crystal; case; method; remark; core-level Si 2p binding-energy shift (relative to the same atom without the defect) [eV]
structural model 2 of SiO2 on (001)-oriented Si; "Si atom (bonded to 4 Si at 2.33 to 2.36 Å; 2.6 Å from the defect's centre; 6.5 Å into the Si from the interface) at interstitial H (charge -1; 9.1 Å into the Si from the interface) in a stack"; r²SCAN ΔSCF on HSE06 geometries; "atoms' shifts narrowly missed their lab check; one small model of the interface; the frozen core made Si's shifts 12% too large in test molecules"; -0.57